Simulation summary

Formula & Case & Theory & Remark & Thermodynamic threshold (T = 0 K) [eV] \\
\hline
gas-phase dissociative ionization e⁻ + AlMe3(C2H4) → AlMe2(C2H4)⁺ + CH3 + 2 e⁻ & - & PBE0-D3(BJ)//ωB97X-D3(BJ) & not checked against measurements & 8.84 \\
H atom elimination from MoH2Cl2 upon gas-phase electron capture to leave the MoHCl2⁻ anion & - & r2SCAN-D4//ωB97X-D3(BJ) & not checked against measurements & 0.23 \\
gas-phase ion-pair formation e⁻ + Al(iPr) → Al⁺ + iPr⁻ + e⁻ & - & r2SCAN-D4//ωB97X-D3(BJ) & not checked against measurements & 8.84 \\
the gas-phase dissociative electron attachment e⁻ + AlMe3(OH2) → AlMe2(OH2) + CH3⁻ & - & PBE0-D3(BJ)//ωB97X-D3(BJ) & not checked against measurements & 3.58 \\
gas-phase dissociative electron attachment e⁻ + B(NMe2) → B⁻ + NMe2 & - & r2SCAN-D4//ωB97X-D3(BJ) & not checked against measurements & 4.40 \\
polar dissociation of an isolated ZnCl2(OH2) molecule to ZnCl(OH2)⁺ and Cl⁻ by electron impact & - & B2GP-PLYP-D3(BJ)//ωB97X-D3(BJ) & not checked against measurements & 7.72 \\
F atom elimination from CF3CF2CHF2 upon gas-phase electron capture to leave the CHF2CFCF3⁻ anion & parent molecule: 1,1,1,2,2,3,3-heptafluoropropane & PBE0-D3(BJ)//ωB97X-D3(BJ) & not checked against measurements & 2.64 \\
gas-phase dissociative electron attachment e⁻ + nHexNH2 → CH3CH2CH2CH2CH2⁻ + CH2NH2 & parent molecule: hexylamine & B2GP-PLYP-D3(BJ)//ωB97X-D3(BJ) & not checked against measurements & 3.47 \\
electron-impact cracking of LaOCl gas to LaO⁺ + Cl + 2e⁻ & - & r2SCAN-D4//ωB97X-D3(BJ) & not checked against measurements & 10.20 \\
gas-phase dissociative electron attachment e⁻ + PH2Et → PH2⁻ + C2H5 & - & PBE0-D3(BJ)//ωB97X-D3(BJ) & not checked against measurements & 1.70 \\
gas-phase dissociative electron attachment e⁻ + InMe(OSiH3) → InMe⁻ + SiH3O & - & ωB97M-V//ωB97X-D3(BJ) & not checked against measurements & 2.61 \\
the gas-phase ion-pair formation e⁻ + AlH2Br → AlHBr⁺ + H⁻ + e⁻ & - & CCSD(T)//ωB97X-D3(BJ) & not checked against measurements & 10.13 \\
gas-phase dissociative ionization e⁻ + SnMe3(NH2) → SnMe2(NH2)⁺ + CH3 + 2 e⁻ & - & r2SCAN-D4//ωB97X-D3(BJ) & not checked against measurements & 8.83 \\
gas-phase dissociative electron attachment e⁻ + Sb(NMe2)3 → Sb(NMe2)2 + NMe2⁻ & - & PBE0-D3(BJ)//ωB97X-D3(BJ) & not checked against measurements & 1.81 \\
gas-phase ion-pair formation e⁻ + LaMe → La⁺ + CH3⁻ + e⁻ & - & ωB97M-V//ωB97X-D3(BJ) & not checked against measurements; an atom's spin-orbit lowering may be too small & 8.11 \\
polar dissociation of an isolated RuO2Br2 molecule to RuOBr2⁺ and O⁻ by electron impact & - & r2SCAN-D4//ωB97X-D3(BJ) & not checked against measurements & 11.93 \\